Simulation summary

| Compound | Space group | Case | Theory | Remark | Result |
|---|---|---|---|---|---|
| Hf2Mn3Fe | R-3m | +2% uniaxial strain along [0001], other dimensions held | r2SCAN | doubtful | uniaxial stress, positive in tension 5.708 GPa |
| Ta2WB4 | Immm, No. 71 | - | SevenNet-l3i5 (machine-learned potential) | - | energy of formation -0.56 eV/atom |
| GaVO4 | P2/c, No. 13 | - | PBEsol+DMFT | - | theoretical band gap 2.41 eV |
| Ti6VMoC4 | R3m, No. 160 | - | HSE03+SOC | - | theoretical band gap 0.00 eV |